Simulation summary

B2 F7 K1 (space group C2, no. 5) by DFT (PBE) => enthalpy of formation -2.93 eV per atom
Na2 O7 Zn6 (space group P-6, no. 174) by HSE06 hybrid DFT => calculated band gap 2.69 eV
Co1 F4 Mn1 (space group I4_1md, no. 109) by r²SCAN+U+rVV10 => enthalpy of formation -2.64 eV per atom
cinnabar (HgS) (space group P3121) by HSE06 hybrid DFT => calculated minimum direct band gap 2.40 eV; vs measured: band gap = 2.0 eV (α (cinnabar, hexagonal))
Eu1 Ge2 Ir2 (space group I4/mmm, no. 139) by r2SCAN meta-GGA => bulk modulus K 125 GPa
NaVO2F2 (space group P21) by r2SCAN meta-GGA => mass per unit volume 3.15 g/cm3, cohesive energy 5.02 eV per atom
Mo1 Na3 O4 (space group Pmn2_1, no. 31) by r²SCAN+U => V/N 15.5 A^3/atom
sphalerite-type CdTe by r2SCAN meta-GGA => mass per unit volume 5.65 g/cm3, E_hull (compound itself excluded from the hull) -333 meV atom⁻¹, cohesive energy 2.24 eV per atom; vs measured: density = 5.87 g/cm³ (zincblende), cohesive energy = 2.08 eV per atom (zincblende)
Th2AgAl3 (space group P6/mmm) by r2SCAN meta-GGA => shear elastic modulus 43 GPa, Young's modulus of elasticity 110 GPa
Cl6 Tc1 V1 (space group P1, no. 1) by r²SCAN+rVV10 => max. atomic moment 2.07 Bohr magnetons, magnetization 0.00 T, min(E_non-FM) − EFM -151 meV per magnetic atom
Dy1 In1 Pt1 (space group P-62m, no. 189) by DFT (PBE) => shear elastic modulus 31.6 GPa, Young's modulus of elasticity 86 GPa
Na2 O2 Zn1 (space group Ibam, no. 72) by r2SCAN meta-GGA => V/N 13.1 A^3/atom